r2SCAN run on La3MnFeS7 (P6_3), (11-20) surface, outermost layer La, subsurface LaS2 finished: energy of occupied surface states above the valence band maximum = 0.18 eV, bulk CBM minus lowest unoccupied surface-state energy = 0.45 eV, directionally averaged tensile surface stress = 0.3 N/m
r2SCAN run on magnesium diselenite (Pbcn), (010) surface, outermost layer Mg, subsurface 3 O, 2 Se, 2 O, 2 O, 2 Se, 3 O, Mg and Mg finished: energy of occupied surface states above the valence band maximum = 0.21 eV, directionally averaged tensile surface stress = 0.2 N/m
r2SCAN+U run on MnNbF6 (P-1), (011) surface, ending in half a plane of F over 2 F and MnNb finished: energy of occupied surface states above the valence band maximum = 0.29 eV, directionally averaged tensile surface stress = 0.1 N/m
r2SCAN run on silver tellurite (P2_1/c), (011) surface, outermost layer O, subsurface Te finished: energy of occupied surface states above the valence band maximum = 0.13 eV, directionally averaged tensile surface stress = 0.7 N/m
r2SCAN+U+rVV10 run on molysite (iron(III) chloride), (10-17) surface, outermost layer Cl, subsurface Fe finished: energy of occupied surface states above the valence band maximum = 0.19 eV, directionally averaged tensile surface stress = 0.0 N/m
r2SCAN run on CaMg3SiN4 (I41/a), (110) surface, ending in Ca over Ca and N finished: energy of occupied surface states above the valence band maximum = 0.63 eV, bulk CBM minus lowest unoccupied surface-state energy = 1.50 eV, directionally averaged tensile surface stress = -0.6 N/m
r2SCAN+U run on Cr2O3 (R-3c), (10-11) surface, ending in O over Cr, O and Cr finished: energy of occupied surface states above the valence band maximum = 0.81 eV, bulk CBM minus lowest unoccupied surface-state energy = 0.65 eV, directionally averaged tensile surface stress = 0.3 N/m
r2SCAN run on LiGeTaO5 (C2/c), (110) surface, outermost layer Ge, subsurface LiO2 finished: energy of occupied surface states above the valence band maximum = 0.37 eV, bulk CBM minus lowest unoccupied surface-state energy = 0.51 eV, directionally averaged tensile surface stress = -0.8 N/m
r2SCAN run on NiCr2S4 (C2/m), (20-1) surface, outermost layer S, subsurface Cr finished: energy of occupied surface states above the valence band maximum = 0.15 eV, directionally averaged tensile surface stress = 1.1 N/m
r2SCAN+rVV10 run on C24H28Nd2O26 (P-1), (110) surface, outermost layer O (out of 4 O), subsurface 3 H (out of CH4O), CHO (out of CH4O), 3 O (out of 4 O) and H (remark: 4f levels left out) finished: energy of occupied surface states above the valence band maximum = 0.24 eV, directionally averaged tensile surface stress = 0.2 N/m
r2SCAN run on M'-type thulium tantalate, (001) surface, outermost layer a half-occupied layer of O, subsurface O (remark: 4f levels left out) finished: energy of occupied surface states above the valence band maximum = 0.42 eV, directionally averaged tensile surface stress = 3.4 N/m
r2SCAN run on SrCa4O5 (C2/m), (010) surface, outermost layer SrCa4O5, subsurface SrCa4O5 finished: energy of occupied surface states above the valence band maximum = 0.60 eV, bulk CBM minus lowest unoccupied surface-state energy = 0.90 eV, directionally averaged tensile surface stress = 0.8 N/m
r2SCAN run on barium hydroxybromide (Pnma), (100) surface, outermost layer Br, subsurface O finished: energy of occupied surface states above the valence band maximum = 0.56 eV, directionally averaged tensile surface stress = 0.1 N/m
r2SCAN run on BaPt(PO4)2 (C2/m), (110) surface, outermost layer O, subsurface P, O and 2 O finished: energy of occupied surface states above the valence band maximum = 0.22 eV, bulk CBM minus lowest unoccupied surface-state energy = 1.30 eV, directionally averaged tensile surface stress = 0.1 N/m
r2SCAN+rVV10 run on YMgScSe4 (Imma), (011) surface, outermost layer a half-occupied layer of Y, subsurface Mg finished: energy of occupied surface states above the valence band maximum = 0.40 eV, directionally averaged tensile surface stress = 0.4 N/m
r2SCAN+rVV10 run on C8H10BaN2O7 (C2/c), (11-1) surface, outermost layer H2O (out of CH4O2N), subsurface CH, C (out of CO), O (out of CO), H, BaCO, CH2ON (out of CH4O2N) and CON finished: energy of occupied surface states above the valence band maximum = 0.50 eV, directionally averaged tensile surface stress = 0.3 N/m
r2SCAN run on TlBaVO4 (Pnma), (100) surface, outermost layer Tl, subsurface 3 O (out of VO3), V (out of VO3) and Ba2O2 finished: energy of occupied surface states above the valence band maximum = 0.17 eV, directionally averaged tensile surface stress = 0.2 N/m
r2SCAN run on spinel MgIn2O4 (Fd-3m), (110) surface, ending in half a plane of InO2 over MgInO2 finished: energy of occupied surface states above the valence band maximum = 0.74 eV, directionally averaged tensile surface stress = -0.4 N/m
r2SCAN+U run on SrMo3O6(PO4)2 (P21/m), (10-1) surface, ending in O over MoO3 finished: energy of occupied surface states above the valence band maximum = 0.74 eV, bulk CBM minus lowest unoccupied surface-state energy = 0.21 eV, directionally averaged tensile surface stress = 0.8 N/m
r2SCAN run on β-magnesium sulphate, (100) surface, outermost layer a half-occupied layer of Mg, subsurface 3 O finished: energy of occupied surface states above the valence band maximum = 0.25 eV, bulk CBM minus lowest unoccupied surface-state energy = 0.31 eV, directionally averaged tensile surface stress = -1.5 N/m
r2SCAN run on BaSn(AsO4)2 (C2/m), (11-2) surface, ending in O over O and O finished: energy of occupied surface states above the valence band maximum = 0.56 eV, directionally averaged tensile surface stress = 1.1 N/m
r2SCAN run on strontium zinc oxide (Pnma), (102) surface, outermost layer O, subsurface ZnO, Zn and O finished: energy of occupied surface states above the valence band maximum = 0.92 eV, bulk CBM minus lowest unoccupied surface-state energy = 0.23 eV, directionally averaged tensile surface stress = -0.4 N/m
r2SCAN+rVV10 run on Mg2CdTeSe2 (Cmc21), (310) surface, ending in MgCdTeSe over MgSe finished: energy of occupied surface states above the valence band maximum = 0.17 eV, directionally averaged tensile surface stress = 0.1 N/m
r2SCAN run on RbLaF4 (Pnma), (100) surface, ending in half a plane of F over F finished: energy of occupied surface states above the valence band maximum = 0.36 eV, bulk CBM minus lowest unoccupied surface-state energy = 0.17 eV, directionally averaged tensile surface stress = 0.6 N/m